## HP-LaPtSn
r2SCAN meta-GGA results
crystal density: 10.48 g/cm³
ΔE vs. competing phases: -69 meV atom⁻¹
atomisation energy per atom: 5.45 eV per atom
density of states at the Fermi level: 0.27 per eV per atom

## orthorhombic V3CAs (Cmcm)
GGA-PBE results
crystal density: 6.55 g/cm³
ΔE vs. competing phases: 1 meV atom⁻¹
atomisation energy per atom: 5.92 eV per atom
density of states at the Fermi level: 0.78 per eV per atom

## triclinic La4NiMn3O12 (P-1)
r2SCAN+rVV10 results
crystal density: 6.91 g/cm³
ΔE vs. competing phases: 0 meV atom⁻¹
atomisation energy per atom: 6.32 eV per atom
density of states at the Fermi level: 0.07 per eV per atom

## hexagonal ScRhP (P-62m)
r2SCAN meta-GGA results
crystal density: 6.57 g/cm³
ΔE vs. competing phases: 8 meV atom⁻¹
density of states at the Fermi level: 0.64 per eV per atom

## monoclinic PtTeSe (P2_1)
r2SCAN+D3 results
crystal density: 8.82 g/cm³
ΔE vs. competing phases: 125 meV atom⁻¹

## trirutile-type nickel antimonate
r2SCAN+rVV10 results
crystal density: 6.65 g/cm³
ΔE vs. competing phases: -129 meV atom⁻¹
atomisation energy per atom: 4.65 eV per atom

## hexagonal KPtBi (P6_3/mmc), NSP calculation
HSE06 hybrid DFT results
crystal density: 7.47 g/cm³

## rhombohedral Ga3Al5O12 (R3)
r2SCAN meta-GGA results
crystal density: 5.00 g/cm³
ΔE vs. competing phases: 14 meV atom⁻¹
atomisation energy per atom: 5.86 eV per atom

## rhombohedral Fe4Co3Ga (R-3m)
GGA-PBE results
crystal density: 8.35 g/cm³
ΔE vs. competing phases: 38 meV atom⁻¹
atomisation energy per atom: 4.76 eV per atom
density of states at the Fermi level: 0.60 per eV per atom

## tetragonal LuCrF5 (P4/m)
r2SCAN+U results
crystal density: 3.86 g/cm³
ΔE vs. competing phases: 102 meV atom⁻¹

## monoclinic Na2Cu2Si2O7 (C2)
r2SCAN meta-GGA results
crystal density: 3.64 g/cm³
atomisation energy per atom: 5.05 eV per atom

## monoclinic Sr2ScRuO6 (P2_1/c)
r2SCAN+rVV10 results
crystal density: 5.52 g/cm³
ΔE vs. competing phases: -77 meV atom⁻¹
atomisation energy per atom: 6.03 eV per atom